Relaxed structures from a DFT study of the aqueous equilibrium [WO2(C2H4O2)2(OH)2] ⇌ [WO2(C2H3O2)2(OH)(H2O)]⁻ + H⁺; ligand, in any protonation state: acetate

They can include metastable forms and fragments. Learned potentials proposed many of the starting structures.

A dissolved species with 12 outer waters (4 C, 33 H, 20 O and 1 W atoms, charge -1, singlet), relaxed in B3LYP-D4 in a continuum of water:
58
pbc="F F F"
W 1.602 0.315 0.243
O -0.378 1.066 0.924
C -1.604 0.866 0.599
C -2.649 1.479 1.492
O -1.94 0.209 -0.417
H -2.56 2.575 1.437
H -3.657 1.177 1.186
H -2.466 1.187 2.537
O 1.128 2.032 -2.787
C 1.429 2.723 -1.797
C 1.682 4.199 -1.906
O 1.527 2.225 -0.6
H 2.634 4.451 -1.416
H 1.694 4.518 -2.954
H 0.884 4.733 -1.367
O 2.973 -0.141 -0.725
O 0.336 -0.177 -1.596
O 2.291 0.864 1.741
O 0.955 -1.379 0.804
H -0.62 -0.078 -1.312
H 0.76 -2.081 0.109
H 0.528 0.543 -2.252
O 1.893 -5.12 1.151
H 0.963 -4.962 1.465
H 2.168 -5.941 1.584
O -0.648 -4.639 1.987
H -0.597 -3.753 2.423
H -1.178 -4.479 1.175
O -3.622 -1.864 0.086
H -4.506 -1.786 -0.302
H -3.124 -1.058 -0.196
O 3.614 -3.053 1.827
H 3.004 -3.795 1.601
H 4.408 -3.488 2.171
O -2.035 -4.036 -0.374
H -2.497 -4.71 -0.895
H -2.678 -3.291 -0.258
O 0.401 -3.056 -1.152
H -0.497 -3.42 -0.96
H 0.255 -2.31 -1.76
O -0.509 -2.086 3.041
H -0.041 -1.715 2.261
H -1.46 -1.854 2.931
O 2.462 5.231 -5.686
H 2.462 5.706 -4.842
H 1.871 4.455 -5.533
O 0.085 2.607 3.217
H -0.102 2.023 2.448
H -0.764 3.031 3.413
O 1.759 4.163 1.571
H 1.747 3.547 0.814
H 1.194 3.71 2.234
O 0.841 3.017 -5.335
H -0.095 3.251 -5.428
H 0.929 2.69 -4.408
O -3.245 -1.72 2.82
H -3.545 -0.845 3.107
H -3.46 -1.757 1.858

A dissolved species with 12 outer waters (4 C, 33 H, 20 O and 1 W atoms, charge -1, singlet), relaxed in B3LYP-D4 in a continuum of water:
58
pbc="F F F"
W 1.16 -0.433 0.148
O -0.801 0.133 0.999
C -2.03 -0.067 0.671
C -3.055 0.154 1.75
O -2.38 -0.408 -0.482
H -3.139 1.238 1.935
H -4.034 -0.236 1.446
H -2.725 -0.316 2.687
O 0.427 2.241 -2.098
C 0.922 2.512 -0.988
C 1.295 3.914 -0.603
O 1.158 1.614 -0.084
H 0.998 4.628 -1.381
H 0.818 4.171 0.354
H 2.385 3.959 -0.451
O 2.546 -0.615 -0.906
O -0.1 -0.305 -1.705
O 1.86 -0.338 1.755
O 0.502 -2.184 0.203
H -1.056 -0.376 -1.407
H 0.107 -2.748 -0.568
H 0.01 0.617 -2.063
O 0.337 -0.806 4.076
H 0.953 -0.668 3.324
H -0.169 0.026 4.091
O 2.37 -1.17 -3.67
H 2.274 -0.246 -3.987
H 2.449 -1.065 -2.698
O -1.665 4.115 1.921
H -2.461 4.303 2.44
H -1.244 3.347 2.379
O 2.202 1.587 -4.164
H 1.494 1.929 -3.58
H 2.14 2.096 -4.987
O -0.542 -3.641 -1.592
H -0.353 -3.29 -2.499
H -1.507 -3.491 -1.421
O -0.473 1.93 3.103
H -0.574 1.29 2.363
H 0.495 2.103 3.136
O 0.141 -2.697 -4.081
H 0.928 -2.106 -3.952
H -0.554 -2.114 -4.423
O 4.116 1.494 -2.04
H 3.579 1.622 -2.847
H 3.648 0.775 -1.573
O -0.728 -2.943 2.591
H -0.499 -2.199 3.192
H -0.288 -2.705 1.745
O 2.319 2.128 3
H 2.745 1.98 3.858
H 2.313 1.247 2.568
O -3.131 -3.085 -0.872
H -3.003 -2.115 -0.818
H -3.197 -3.351 0.077
O -3.257 -3.585 1.847
H -3.377 -4.511 2.105
H -2.352 -3.341 2.176

A dissolved species with 12 outer waters (4 C, 31 H, 19 O and 1 W atoms, charge -1, singlet), relaxed in B3LYP-D4 in a continuum of water:
55
pbc="F F F"
W 0.312 -1.025 0.372
O 1.181 0.126 2.04
C 2.392 0.35 2.424
C 2.564 1.284 3.589
O 3.378 -0.187 1.87
H 2.107 0.827 4.481
H 3.624 1.486 3.782
H 2.025 2.222 3.39
O 0.784 1.118 -0.537
C -0.328 1.499 -0.083
C -0.879 2.863 -0.292
O -0.996 0.609 0.572
H -0.071 3.606 -0.25
H -1.664 3.086 0.44
H -1.315 2.893 -1.305
O -0.329 -1.497 -1.175
O 2.111 -1.55 0.082
O -0.396 -2.138 1.491
H 2.763 -1.126 0.727
O -3.798 0.858 -1.259
H -3.051 0.651 -1.88
H -3.517 1.655 -0.787
O 6.022 0.253 2.575
H 6.256 1.119 2.209
H 5.073 0.134 2.341
O -0.415 2.247 -4.042
H 0.445 2.378 -3.57
H -0.917 3.058 -3.872
O -3.798 -1.331 0.458
H -3.491 -1.045 1.349
H -3.773 -0.524 -0.108
O -1.807 0.121 -2.948
H -1.202 -0.417 -2.399
H -1.267 0.868 -3.301
O 1.954 2.429 -2.659
H 1.618 2.007 -1.836
H 2.179 3.336 -2.401
O 0.633 -4.764 -1.137
H 0.996 -5.654 -1.255
H 0.85 -4.293 -1.976
O 1.201 -3.364 -3.468
H 1.811 -2.627 -3.214
H 1.696 -3.891 -4.111
O -6.366 -2.234 0.696
H -5.445 -1.878 0.612
H -6.908 -1.461 0.913
O -0.903 0.814 3.756
H -1.093 1.753 3.618
H -0.165 0.615 3.136
O -3.081 -0.721 3.064
H -2.304 -0.151 3.291
H -3.828 -0.323 3.533
O 2.778 -1.288 -2.601
H 3.73 -1.428 -2.715
H 2.625 -1.35 -1.631

A dissolved species with 12 outer waters (4 C, 31 H, 19 O and 1 W atoms, charge -1, singlet), relaxed in B3LYP-D4 in a continuum of water:
55
pbc="F F F"
W 0.592 -0.375 -0.481
O 1.916 0.764 0.824
C 3.164 0.63 1.139
C 3.7 1.598 2.157
O 3.891 -0.258 0.646
H 3.213 1.396 3.124
H 4.786 1.495 2.265
H 3.437 2.626 1.867
O 1.219 1.453 -1.78
C 0.318 2.128 -1.216
C 0.037 3.558 -1.503
O -0.372 1.494 -0.323
H 0.626 3.907 -2.359
H 0.292 4.144 -0.605
H -1.039 3.688 -1.691
O -0.399 -0.922 -1.822
O 2.152 -1.323 -0.886
O -0.136 -1.121 0.915
H 2.963 -1.044 -0.332
O -0.629 -3.888 1.266
H -0.43 -2.947 1.087
H -1.525 -4.024 0.872
O -1.022 1.931 -4.657
H -0.47 1.111 -4.694
H -1.438 1.994 -5.53
O -2.603 0.823 -2.67
H -1.906 0.28 -2.257
H -2.13 1.286 -3.401
O -2.323 -2.928 -2.298
H -1.625 -2.271 -2.099
H -3.026 -2.401 -2.747
O 1.308 4.761 2.315
H 0.97 3.844 2.472
H 2.241 4.638 2.089
O -0.066 -3.83 3.93
H -0.377 -3.923 2.992
H -0.867 -3.649 4.445
O -3.069 -4.162 0.002
H -3.748 -3.623 0.435
H -2.855 -3.681 -0.84
O 1.061 0.729 4.871
H 0.338 0.588 5.5
H 1.141 -0.126 4.372
O 0.426 -0.399 -4.453
H 0.085 -1.112 -5.014
H 0.152 -0.643 -3.542
O 1.344 -1.496 3.339
H 0.908 -1.28 2.491
H 0.874 -2.307 3.643
O -4.139 -1.245 -3.565
H -5.005 -1.191 -3.134
H -3.652 -0.431 -3.273
O 0.322 2.229 2.652
H 0.815 1.733 1.967
H 0.56 1.772 3.492
